First-principles data

DFT (r2SCAN) predicts that a Ge vacancy near the interface in a HfO2/SiO2/Si0.75Ge0.25(001) stack, Si0.75Ge0.25 strained to Si (interface 4, lower (001) surface of Si0.75Ge0.25 adjoining SiO2: site 7.3 Å within Si0.75Ge0.25, bonded to 1 Ge + 3 Si) (remark: one site in one model; one charge is only metastable; a nearby site is lower; a lower state of another sort isn't counted; the defect moves or rebonds away from this site; not converged with the cell's size; the same calculation in HSE06 missed its lab check) has a transition level above valence band of Si0.75Ge0.25 (+1/0) of -0.17 eV.
TASK predicts that an O-vacancy–F complex near the SiO2/Si0.75Ge0.25(110) interface (Si0.75Ge0.25 strained to Si) (0.3 Å deep in a-SiO2, measured from interface 1) (remark: one site in one model; a metastable level in HSE06; the same calculation in HSE06 missed its lab check) has a transition level above valence band of Si0.75Ge0.25 (+1/0) of 0.41 eV and a transition level above valence band of Si0.75Ge0.25 (0/-1) of 0.28 eV.